Compound	Symmetry	Case	Method	Remark	Result
initially bare wurtzite ZnO(10-10) with 0.7 × 10¹⁴ O cm⁻² each replaced by 2 F	-	lateral cell area of 1.34 nm²	r2SCAN+rVV10	-	number of broken back bonds in the cell 0.0
a-HfO2 with 6.7 F/nm²	-	reaction HfI2* + 2 F* → Hf vacancy + HfF2I2(g) at a top Hf atom (originally bonded to 5 F and 1 O), lateral cell area of 1.19 nm²	r2SCAN+rVV10	not checked against measurements; a state may be metastable; one patch of a glass that a learned potential made; the surface is metastable, as it has a lower form	desorption energy of the etch product 4.22 eV
a 3-atom Mo cluster on Si(100)-(2×1), with one H on each dimer atom	-	lowest form found, including any reaction with the surface	rev-vdW-DF2	the same calculation in r2SCAN+rVV10 missed its lab check; an atom lies within the surface; includes the cost of raising sunken adatoms to the surface; it reacts with the surface, and a lower structure may well be missing	binding energy per atom against isolated adatoms (positive if bound) 1.30 eV
aluminum bromide (AlBr3)	P21/c, monoclinic	-	r2SCAN+rVV10//rev-vdW-DF2	not checked against measurements	energy of formation (from solid Al and Br₂ gas) -1.5 eV per atom
Ti(CH3)2Cp adsorbed on Si/Ti-terminated C54-TiSi2(131) (axes a < b < c)	-	-	rev-vdW-DF2	-	Ti-H bond length within the adsorbate 2.08 Å; longest C-C bond length within the adsorbate 1.44 Å
BNaPt3	P6/mmm, hexagonal	relaxed using the r2SCAN functional	r²SCAN	-	ballistic conductance per area (across the (0001) plane) 0.551 ×10¹⁵ S/m²; ballistic conductance per area (across the (10-10) plane) 0.510 ×10¹⁵ S/m²; ballistic conductance per area (across the (11-20) plane) 0.533 ×10¹⁵ S/m²; ballistic conductance per area (across the (10-11) plane) 0.586 ×10¹⁵ S/m²
3C-silicon carbide	F-43m, cubic	molybdenum incorporated on the silicon sublattice (Mo_Si), lowest-energy configuration for each charge state	DD-r2SCAN	not checked against measurements	transition level above valence band (+2/+1) 0.72 eV; pressure coefficient of the transition level's height above the valence band (+2/+1) 6 meV/GPa; pressure coefficient of the transition level's depth below the conduction band (+2/+1) -8 meV/GPa
ring-C6 adsorbed on Ru(0001)	-	ring-C6: a ring of bare carbon atoms	rev-vdW-DF2	-	net Bader charge on the adsorbate -1.39 e; work function change on adsorption (one adsorbate per 1.02 nm²) 0.09 eV; highest harmonic wavenumber of the adsorbate 1156 cm-1